Simulation summary

hexagonal Y$_5$Sb$_3$ (P6$_3$/mcm), As substituting for Sb, 1 out of 12
functional: GGA-PBEsol
substitution energy E$_{sub}$: -0.2 eV

tetragonal ordered Ga$_{0.75}$Al$_{0.25}$P (I$\bar{4}$2m), In substituting for Ga (site 2 of 2), 1 out of 15
functional: GGA-PBEsol
substitution energy E$_{sub}$: 0.5 eV

tetragonal IrCs$_3$O$_4$ (I4/mmm), Pt substituting for Ir, 1 out of 4
functional: GGA-PBEsol
remark: doubtful
substitution energy E$_{sub}$: 1.1 eV

trigonal NiPtBa$_6$ (P$\bar{3}$1c), Co substituting for Pt, 1 out of 4
functional: PET-OMat-S (machine-learned potential)
substitution energy E$_{sub}$: 3.0 eV

tetragonal SnZnSb$_2$ (I$\bar{4}$2d), Cd substituting for Sn, 1 out of 8
functional: MS0
remark: doubtful: it includes the strain energy of another functional's geometry
substitution energy E$_{sub}$: 0.5 eV

Mg2Mo3O8 (P63mc), Ag substituting for Mg (6-fold site), 1 in 4
functional: HSE
remark: doubtful: it includes the strain energy of another functional's geometry
substitution energy E$_{sub}$: 6.1 eV

monoclinic ordered In$_{1.5}$Al$_{0.5}$Se$_3$ (Cm), Zr substituting for In (4-fold site), 1 out of 12
functional: HSE06+D3(BJ)
remark: doubtful: it includes the strain energy of another functional's geometry
substitution energy E$_{sub}$: -2.1 eV

ferroelectric NbLiO$_3$, Se substituting for O, 1 out of 24
functional: r²SCAN+D3(BJ)
substitution energy E$_{sub}$: 5.4 eV

tetragonal Sn$_3$InTe$_4$ (P4/mmm), Ga substituting for Sn (site 1 of 2), 1 out of 12
functional: r²SCAN+SOC
remark: doubtful: it includes the strain energy of another functional's geometry
substitution energy E$_{sub}$: 0.1 eV

Heusler AlCu$_2$Ti, Mn substituting for Al, 1 out of 8
functional: SevenNet-0 (machine-learned potential)
substitution energy E$_{sub}$: 0.8 eV

orthorhombic BaO$_2$ (Cmce), F substituting for O (site 1 of 2), 1 out of 16
functional: SevenNet-l3i5 (machine-learned potential)
substitution energy E$_{sub}$: -3.0 eV

orthorhombic SnPb$_3$Se$_4$ (Pmn2$_1$), Ge substituting for Pb (site 1 of 2), 1 out of 12
functional: r²SCAN
substitution energy E$_{sub}$: 1.1 eV

tetragonal GaMoTa$_2$ (P4/mmm), Sn substituting for Ga, 1 out of 8
functional: PET-MAD-S 1.6 (machine-learned potential)
substitution energy E$_{sub}$: 1.1 eV

Hf4GeSi (P4/mcc), Zr substituting for Hf, 1 in 16
functional: GGA-PBEsol
substitution energy E$_{sub}$: -0.1 eV

InGaSSe (C2/m), Ge substituting for Ga, 1 in 6
functional: PET-OMat-S (machine-learned potential)
remark: doubtful: it includes the strain energy of another functional's geometry
substitution energy E$_{sub}$: 1.2 eV

Zr3Ru4Ga (R-3m), In substituting for Ga, 1 in 4
functional: MACE-MPA-0 (machine-learned potential)
substitution energy E$_{sub}$: 0.6 eV

cubic Cu$_3$AsS$_4$ (P$\bar{4}$3m), Li substituting for As, 1 out of 8
functional: HSE
substitution energy E$_{sub}$: 1.3 eV

CdZnS2 (Pmm2), Se substituting for S (next to 4 Cd), 1 in 12
functional: GGA-PBEsol
substitution energy E$_{sub}$: 0.3 eV

tetragonal InTi$_2$ (I4/mmm), Pb substituting for In, 1 out of 9
functional: SOGGA
remark: doubtful: it includes the strain energy of another functional's geometry
substitution energy E$_{sub}$: 0.2 eV

monoclinic TiZrGe$_2$O$_8$ (P2), Pd substituting for Ge (site 1 of 2), 1 out of 4
functional: LDA
remark: doubtful: it includes the strain energy of another functional's geometry
substitution energy E$_{sub}$: 4.4 eV

trigonal Ca$_3$Al$_3$Si$_2$TaO$_{14}$ (P321), Ge substituting for Al, 1 out of 9
functional: r²SCAN
substitution energy E$_{sub}$: 6.0 eV

Pt2Ge (P31m), Cd substituting for Pt (10-fold site), 1 in 18
functional: HSE
substitution energy E$_{sub}$: 1.5 eV

tetragonal AlZnIr$_2$ (P4/mmm), Ag substituting for Ir, 1 out of 16
functional: GGA-PBEsol
substitution energy E$_{sub}$: 0.9 eV

orthorhombic NiPt$_3$La$_4$ (Pmm2), Au substituting for Ni, 1 out of 4
functional: PET-OMat-S (machine-learned potential)
substitution energy E$_{sub}$: -1.1 eV

rhombohedral TaK$_3$SeTe$_3$ (R3m), Bi substituting for Te, 1 out of 12
functional: HSE
substitution energy E$_{sub}$: 2.5 eV

monoclinic Pd$_3$Pt$_4$Ir (C2/m), Au substituting for Pd (next to 4 Pd and 8 Pt), 1 out of 12
functional: PET-OMat-S (machine-learned potential)
substitution energy E$_{sub}$: 0.2 eV

tetragonal Hf$_3$Si$_2$ (P4/mbm), Al substituting for Si, 1 out of 12
functional: SevenNet-0 (machine-learned potential)
substitution energy E$_{sub}$: 1.2 eV

orthorhombic Cd$_2$Mg$_2$CsAs$_3$ (Pmmm), Zn substituting for Cd, 1 out of 8
functional: HSE
remark: doubtful: it includes the strain energy of another functional's geometry
substitution energy E$_{sub}$: -0.2 eV

monoclinic Mo$_3$TiTe$_8$ (Cm), Cl substituting for Te (site 1 of 4), 1 out of 16
functional: PET-MAD-S 1.6 (machine-learned potential)
remark: doubtful: it includes the strain energy of another functional's geometry
substitution energy E$_{sub}$: -1.4 eV

hexagonal SnAg$_2$La (P6$_3$/mmc), Pb substituting for Sn, 1 out of 8
functional: r²SCAN+SOC
remark: doubtful: it includes the strain energy of another functional's geometry
substitution energy E$_{sub}$: 0.3 eV

D019 InTi$_3$ (P6$_3$/mmc), Sn substituting for In, 1 out of 6
functional: GGA-PBEsol
substitution energy E$_{sub}$: -0.8 eV

monoclinic Al$_2$B$_4$PAs$_5$ (Cm), Si substituting for As (site 3 of 5), 1 out of 15
functional: LDA
remark: doubtful: it includes the strain energy of another functional's geometry
substitution energy E$_{sub}$: 0.3 eV